First-principles data

Compound & Case & Functional & Result \\
\hline
first intermediate in the aqueous hydrolysis of the Si-N bond of Si(NH2)3-NH2 (a cluster model of silicon nitride) & 6 further explicit waters, in pure water, associative path; at this point: adduct & B3LYP-D4/C-PCM & Si-N distance (bond to the leaving group) 1.756 Å; Si-O distance (new bond) 1.688 Å; angle between the new bond and the bond to the leaving group 117 degrees \\
TS3 for Si–N cleavage in Si(NH2)(OH)2-NHSiH3 (Si3N4 cluster model) by H2F3⁻ in water & 3 further explicit waters, etchant at 1 mol/L, associative path; at this point: Si-N breaks & B3LYP-D4/C-PCM & Si-N distance (bond to the leaving group) 2.814 Å; magnitude of the imaginary frequency 46 cm-1 \\
third transition state in the aqueous cleavage of the Si-N bond of Si(OSiH3)(NH2)2-NHSiH3 (a cluster model of silicon oxynitride) by H2PO4⁻ & 3 further explicit waters, etchant at 1 mol/L, associative path; at this point: Si-N breaks & B3LYP-D4/C-PCM & Si-N distance (bond to the leaving group) 2.882 Å; magnitude of the imaginary frequency 44 cm-1 \\
third transition structure of aqueous F⁻ cleaving the Si-N bond of SiF3-NHSiH3 (silicon nitride cluster model) & 4 further explicit waters, etchant at 1 mol/L, associative path; at this point: 2 H transfers & B3LYP-D4/C-PCM & Si-N distance (bond to the leaving group) 1.885 Å; magnitude of the imaginary frequency 1087 cm-1 \\
third intermediate in the aqueous cleavage of the Si-N bond of SiF3-NHSi(NH2)3 (a cluster model of silicon nitride) by water & 3 further explicit waters, in pure water, associative path; at this point: adduct & B3LYP-D4/C-PCM & Si-N distance (bond to the leaving group) 1.961 Å; Si-O distance (new bond) 1.638 Å; angle between the new bond and the bond to the leaving group 88 degrees \\
fourth transition state in the aqueous cleavage of the Si-N bond of Si(NH2)F2-NHSiH3 (a cluster model of silicon nitride) by H3PO4 with H3O⁺ & 3 further explicit waters, etchant at 1 mol/L, its parts already together, associative path; at this point: H transfer & B3LYP-D4/C-PCM & Si-N distance (bond to the leaving group) 1.942 Å; magnitude of the imaginary frequency 228 cm-1 \\
the first intermediate in the aqueous cleavage of the Si-N bond of Si(NHSiH3)2(NH2)-NH2 (a cluster model of silicon nitride) by HO2⁻ (keeping its O-O bond) & 3 further explicit waters, etchant at 1 mol/L, associative path; at this point: adduct & B3LYP-D4/C-PCM & Si-N distance (bond to the leaving group) 1.768 Å; Si-O distance (new bond) 1.970 Å; angle between the new bond and the bond to the leaving group 87 degrees \\
first TS of aqueous water attack cleaving the Si-N bond of the silicon nitride model cluster Si(OH)3-NHSiH3 & 1 further explicit water, in pure water, associative path; at this point: Si-O forms and 2 H transfers & B3LYP-D4/C-PCM & Si-N distance (bond to the leaving group) 1.947 Å; magnitude of the imaginary frequency 961 cm-1; Si-O distance (forming bond) 1.999 Å; angle between the forming bond and the bond to the leaving group 177 degrees \\
TS2 of the aqueous SiF3-NHBH2 + HF + H3O⁺ reaction (Si–N cleavage, cluster model of SiBN) & 3 further explicit waters, etchant at 1 mol/L, its parts already together, associative path; at this point: H transfer & B3LYP-D4/C-PCM & Si-N distance (bond to the leaving group) 1.826 Å; magnitude of the imaginary frequency 400 cm-1 \\
protonolysis reaction SiH3N(CH3)2(g) + PH3(g) → PH2SiH3(g) + HN(CH3)2(g) & - & ωB97X-D3(BJ) & Si-N distance (reacting bond in the first reactant) 1.72 Å; Si-N Mayer bond order (reacting bond in the first reactant) 1.11; Hirshfeld charge on the Si in the first reactant 0.34 e; H-P distance (reacting bond in the second reactant) 1.42 Å; H-P Mayer bond order (reacting bond in the second reactant) 0.98 \\
product complex of the gas-phase reaction Mo(N(CH3)2)4 + SiH(NH2)3 → MoH(N(CH3)2)3 + Si(NH2)3(N(CH3)2) & singlet; second reactant: a molecular model of a hydride on nitride; surface modeled: silicon nitride & ωB97X-D3(BJ) & Si-N distance (bond that the reaction forms) 1.71 Å; Si-N Mayer bond order (bond that the reaction forms) 1.17 \\
transition state of the gas-phase ligand exchange Nb((CH3)3CN)(N(CH3)2)3 + SiH2I2 → Nb((CH3)3CN)(N(CH3)2)2I + SiH2IN(CH3)2 & step 2 of 2 on the singlet surface & ωB97X-D3(BJ) & Si-N distance (bond that the reaction forms) 1.89 Å; Si-N Mayer bond order (bond that the reaction forms) 0.74 \\
first transition state in the aqueous cleavage of the Si-N bond of Si(OSiH3)2(NH2)-NHSiH3 (a cluster model of silicon oxynitride) by F⁻ with NH4⁺ & 3 further explicit waters, etchant at 1 mol/L, its parts already together, associative path; at this point: Si-F forms & B3LYP-D4/C-PCM & Si-N distance (bond to the leaving group) 1.713 Å; magnitude of the imaginary frequency 86 cm-1; Si-F distance (forming bond) 2.409 Å; angle between the forming bond and the bond to the leaving group 79 degrees \\
second intermediate in the aqueous cleavage of the Si-N bond of Si(OSiH3)3-NHSiH3 (a cluster model of silicon oxynitride) by HF2⁻ with NH4⁺ & 3 further explicit waters, etchant at 1 mol/L, its parts already together, associative path; at this point: adduct & B3LYP-D4/C-PCM & Si-N distance (bond to the leaving group) 1.947 Å; Si-F distance (new bond) 1.730 Å; angle between the new bond and the bond to the leaving group 179 degrees \\
first intermediate in the aqueous cleavage of the Si-N bond of Si(CH3)(NH2)2-NHSiH3 (a cluster model of SiCN) by HF with HCl & 3 further explicit waters, etchant at 1 mol/L, its parts already together, associative path; at this point: adduct & B3LYP-D4/C-PCM & Si-N distance (bond to the leaving group) 1.723 Å; Si-F distance (new bond) 1.726 Å; angle between the new bond and the bond to the leaving group 90 degrees \\
first transition state in the aqueous cleavage of the Si-N bond of Si(NHSiH3)2(NH2)-NH2 (a cluster model of silicon nitride) by OH⁻ with N(CH3)4⁺ & 3 further explicit waters, etchant at 1 mol/L, its parts already together, associative path; at this point: Si-O forms & B3LYP-D4/C-PCM & Si-N distance (bond to the leaving group) 1.755 Å; magnitude of the imaginary frequency 136 cm-1; Si-O distance (forming bond) 2.522 Å; angle between the forming bond and the bond to the leaving group 80 degrees \\
the fourth transition state in the aqueous cleavage of the Si-N bond of Si(NH2)3-NH2 (a cluster model of silicon nitride) by H3PO4 & 4 further explicit waters, etchant at 1 mol/L, associative path; at this point: Si-O forms & B3LYP-D4/C-PCM & Si-N distance (bond to the leaving group) 1.908 Å; magnitude of the imaginary frequency 107 cm-1; Si-O distance (forming bond) 2.517 Å; angle between the forming bond and the bond to the leaving group 73 degrees \\
the first transition state in the aqueous cleavage of the Si-N bond of Si(CH2SiH3)(OH)2-NHSiH3 (a cluster model of SiCN) by water (helped by NH3) & 3 further explicit waters, etchant at 1 mol/L, associative path; at this point: Si-O forms and H transfer & B3LYP-D4/C-PCM & Si-N distance (bond to the leaving group) 1.754 Å; magnitude of the imaginary frequency 441 cm-1; Si-O distance (forming bond) 1.963 Å; angle between the forming bond and the bond to the leaving group 85 degrees \\
the third intermediate in the aqueous cleavage of the Si-N bond of Si(NH2)2-NH in the ring Si(NH2)2NH(SiH2NH)3 (a cluster model of silicon nitride) by acid hydrolysis with H3O⁺ & 3 further explicit waters, etchant at 1 mol/L, associative path; at this point: adduct & B3LYP-D4/C-PCM & Si-N distance (bond to the leaving group) 1.736 Å; Si-O distance (new bond) 1.657 Å; angle between the new bond and the bond to the leaving group 120 degrees \\
fifth transition state in the aqueous cleavage of the Si-N bond of SiF3-N(SiH3)2 (a cluster model of silicon nitride) by H3PO4 & 2 further explicit waters, etchant at 1 mol/L, associative path; at this point: H transfer & B3LYP-D4/C-PCM & Si-N distance (bond to the leaving group) 1.994 Å; magnitude of the imaginary frequency 234 cm-1 \\
second intermediate in the aqueous cleavage of the Si-N bond of Si(OSiH3)2(NH2)-NHSiH3 (a cluster model of silicon oxynitride) by HO2⁻ (keeping its O-O bond) & 3 further explicit waters, etchant at 1 mol/L, associative path; at this point: adduct & B3LYP-D4/C-PCM & Si-N distance (bond to the leaving group) 2.007 Å \\
the second transition state in the aqueous cleavage of the Si-N bond of SiF3-N(CH3)SiH3 (a cluster model of SiCN) by HF with H3O⁺ & 3 further explicit waters, etchant at 1 mol/L, its parts already together, associative path; at this point: H transfer & B3LYP-D4/C-PCM & Si-N distance (bond to the leaving group) 1.784 Å; magnitude of the imaginary frequency 602 cm-1 \\
first TS for cleaving the Si-N bond of Si(OH)3-NHSi(NH2)3 (silicon nitride cluster) with aqueous F⁻ & 3 further explicit waters, etchant at 1 mol/L, associative path; at this point: Si-F forms & B3LYP-D4/C-PCM & Si-N distance (bond to the leaving group) 1.726 Å; magnitude of the imaginary frequency 164 cm-1; Si-F distance (forming bond) 2.182 Å; angle between the forming bond and the bond to the leaving group 82 degrees \\
the third transition state in the aqueous cleavage of the Si-N bond of SiF3-NHBH2 (a cluster model of SiBN) by HF with H3O⁺ & 3 further explicit waters, etchant at 1 mol/L, its parts already together, associative path; at this point: Si-N breaks & B3LYP-D4/C-PCM & Si-N distance (bond to the leaving group) 2.295 Å; magnitude of the imaginary frequency 190 cm-1 \\